DFT results

| Compound | Space group | System | Theory | Remark | Result |
|---|---|---|---|---|---|
| amorphous Si40O40N18C10H14 cell representing SiOCN with 11 at.% H | - | reaction Si-C + HBr → Si-Br + H-C of one molecule with one Si-C bond, for cleavage of one typical 1.88 Å bond between the Si under attack (bound to 2 O, 1 N, 1 C) and the departing C (bound to 2 H, 2 Si, at 106°, 106° and 129° to that bond) | PBE0-D3(BJ) on r²SCAN+rVV10 geometries | not checked against measurements; the glass is a bond-switching model | energy of the pre-reaction complex relative to the gas-phase molecule and the bare glass -0.61 eV |
| alpha-cristobalite SiO2 (101) surface carrying 4.9 × 10¹⁴ single silanols/cm² | - | band of the umbrella of CH3 bonded to Hf (one mode per cell) at the reacting site after the step O-H* + HfCp2Me2 → O-Hf(C5H5)2Me* + CH4, 1.6 nm² surface cell | rev-vdW-DF2 | such values missed their lab check in r2SCAN+rVV10; the product may have lower forms | harmonic wavenumber 1123 cm-1 |
| hexagonal La2O3 | P-3m1 | Co on La's site, charge +1, spin 5/2, about C3v symmetry, nucleus: La with 7 O at 2.34 to 2.82 Å, 5.34 Å from the atom with the most spin | r²SCAN on HSE06 geometries | - | spin density integrated over the atom's Voronoi cell 0.001 electrons |
| ruthenium (Ru) | P6_3/mmc | pair of boron and hydrogen interstitials, 96-atom host supercell | RPBE on rescaled r²SCAN geometries | not checked against measurements; only an order of magnitude, with no vibrational entropy | log10 of the equilibrium association constant K = [XY]/([X][Y]) in dilute solution at 100 °C (pair and free-solute concentrations per host atom) 0.6; log10 of the equilibrium association constant K = [XY]/([X][Y]) in dilute solution at 400 °C (pair and free-solute concentrations per host atom) 0.5 |
| titanium aluminide (TiAl) | P4/mmm | L1₀, constrained uniaxial strain normal to (100), lateral strains zero | r2SCAN | run without spin, though a magnetic state lies lower at the highest stress | length of the most stretched Ti–Ti bond at 0% tensile strain 2.811 Å; length of the most stretched Ti–Ti bond at 1.2% tensile strain 2.828 Å; length of the most stretched Ti–Ti bond at 3% tensile strain 2.853 Å; length of the most stretched Ti–Ti bond at 6% tensile strain 2.896 Å; length of the most stretched Ti–Ti bond at 9% tensile strain 2.940 Å; length of the most stretched Ti–Ti bond at 12% tensile strain 2.984 Å |
| gaseous V(SMe)4⁺ | - | singlet, cation of: tetrakis(methanethiolato)vanadium | ωB97X-D3(BJ) | - | Hirshfeld partial charge on vanadium 0.23 e; least positive Hirshfeld charge on one methanethiolato ligand 0.15 e; most positive Hirshfeld charge on one methanethiolato ligand 0.23 e |
| N(Ga)2(Al) dangling-bond defect near the interfaces of Si3N4 with the polar faces of Al0.25Ga0.75N | - | 0.8 Å into the Al0.25Ga0.75N from interface 2, the N face, (000-1), of Al0.25Ga0.75N against Si3N4, total charge 0, reaction: N-H + H′2 → N-H′ + HH′ | HISS | one path at one site in one model; not checked against measurements | energy difference between final and initial states, E_f − Ei 0.00 eV |
| H-terminated Si(001)-(2×1) except at the reaction site | - | reaction PH2C(CH3)3(g) → PH2* + C(CH3)3* (dissociative adsorption) at neighbouring atoms of two dimers in one row (bare Si and bare Si), 2.36 nm² supercell | rev-vdW-DF2//r²SCAN+rVV10 | not checked against measurements | binding energy before reaction (negative if bound) -1.61 eV; energy of reaction, from isolated reactants to product -2.74 eV |
| surface reaction H2O2* → OOH* + H* over Rh(111) in the presence of 1.9 adsorbed acac groups per nm² | - | 1.57 nm² cell, acac: acetylacetonate | harmonic transition-state theory on optB88-vdW//rev-vdW-DF2 | the same calculation in rev-vdW-DF2 missed its lab check on clean surfaces' barriers; any barrier to entering the layer is left out; only an estimate, as no saddle converged; may be too fast, as any rise to the separated fragments isn't counted; a reactant or product has no intact minimum; further bonds break past the saddle | log₁₀ of the reaction probability per gas-surface collision at 300 °C, without blocking by the layer -0.2 |
| C substituting for Si close to the interface of SiO2 with the polar 4H-SiC surfaces | - | 5.2 Å into the amorphous SiO2 from interface 2, the C face, (000-1), of 4H-SiC against SiO2, at a site bonded to 4 O, Fermi level at the VBM of 4H-SiC, against graphite and Si | HSE06 | one site in one model; not checked against measurements | ΔEf, charge state +1 7.82 eV; ΔEf, charge state 0 7.54 eV; ΔEf, charge state -1 12.93 eV |
| rearranged form of fluorinated α-Al2O3(1-102), with terminal F and bridging F, after adsorbing 6.6 HF per nm² | - | 1.22 nm² supercell | r²SCAN+rVV10 | a rebuilt layer, which a real surface needn't reach; from a provisional projection | mean ICOHP of the intact back bonds to F, O before the modification (lifted surface Al bonded to 2 F of the added atoms) -5.11 eV; mean ICOHP of the intact back bonds to F, O after the modification (lifted surface Al bonded to 2 F of the added atoms) -5.22 eV |
| molybdenum (Mo) | Im-3m | cleavage along a (100) plane doped with Cu at Mo sites, Γ_Cu = 2.52 nm⁻² (1 per 4 primitive 2D cells), cell charge q = 0, cleaved between atomic planes spaced by 1.58 Å | RPBE on rescaled r²SCAN geometries | not checked against measurements; may be of another magnetic state | relaxed W_sep (total for the two surfaces) 5.20 J/m² |
| barium zirconate (BaZrO3) | Pm-3m | cubic perovskite, uniaxial tension along [111], lateral stresses relaxed | r2SCAN | this method missed its lab check; in r2SCAN an instability sets in before the peak | ideal tensile strength (first maximum of the true stress) 55.7 GPa; ideal strength normalized by Young's modulus 0.242 |
| amorphous Ga-Zn-O with Ga:Zn = 1:2 | - | Zn atom (bonded to 4 O; 3.84 Å from the defect) at interstitial H (charge -1; as a hydroxyl; nearest metals Zn at 2.2 Å, Zn at 2.4 Å, Zn at 2.5 Å, Zn at 2.6 Å and Zn at 2.7 Å) | HSE06 on r²SCAN geometries | such values missed their lab check; a learned potential made the glass; metals trap two of the electrons, and in HSE06 such forms are almost never as stable as charge +1; includes a lasting rearrangement of the glass | ⁶⁷Zn quadrupole coupling constant (C_Q) 28.3 MHz |
| amorphous 1:2:1 indium-gallium-zinc oxide | - | O atom (bonded to 2 Ga and 1 Zn; 3.70 Å from the defect) at interstitial H (charge +1; as a hydroxyl; nearest metals In at 2.6 Å, Zn at 2.7 Å, In at 2.8 Å, Zn at 2.9 Å and In at 3.0 Å) | r2SCAN | such values missed their lab check; a learned potential made the glass | nuclear quadrupole coupling constant C_Q of ¹⁷O 4.83 MHz; EFG tensor asymmetry 0.61 |
| beta-Ga2O3 | C2/m | In on Ga's site next to a vacancy of O, in its lowest form at each charge | HSE06 | the pair may not be bound; not checked against measurements | relaxation volume ΔV_rel of the +2 charge state, Fermi energy at the valence band edge 12.3 Å3; Ω_rel for q = +2 with EF at the conduction-band minimum 27.1 Å3; dE_f/dε_∥ ((001) biaxial strain, tension positive, charge state +2, EF = E_VBM) -157 meV/%; dE_f/dε (uniaxial stress ∥ [100], tensile ε > 0, q = +2, EF = E_VBM) 11 meV/% |